Computed values

CaAs2O6 (space group P-31m) was studied in derived from diffusion Monte Carlo on cohesion (with LDA's fixed nodes) and from the RPA on formation and cohesion (on r²SCAN's orbitals), where its shortfall of the RPA's cohesive energy equals 0.24 eV per atom.
SrBC2 (space group P21/c) was studied in derived from diffusion Monte Carlo on cohesion (with LDA's fixed nodes) and from the RPA on formation and cohesion (on r²SCAN's orbitals), where its shortfall of the RPA's cohesive energy equals 0.33 eV per atom.
Si4ON5H (space group Cm) was studied in derived from diffusion Monte Carlo on cohesion (with LDA's fixed nodes) and from the RPA on formation and cohesion (on r²SCAN's orbitals), where its shortfall of the RPA's cohesive energy equals 0.27 eV per atom.
MgB2C6 (space group P21/c) was studied in derived from diffusion Monte Carlo on cohesion (with LDA's fixed nodes) and from the RPA on formation and cohesion (on r²SCAN's orbitals), where its shortfall of the RPA's cohesive energy equals 0.44 eV per atom.